1. CSL Σ3 asymmetric tilt grain boundary (11 11 -7)/(-1 -1 17), common axis [1-10], in fcc copper: PBEsol (remark: the same calculation in r2SCAN missed its lab check) grain boundary energy 0.666 J/m²
2. m-HfO2 (-311) twin boundary: PBEsol (remark: not checked against measurements) grain boundary energy 1.084 J/m²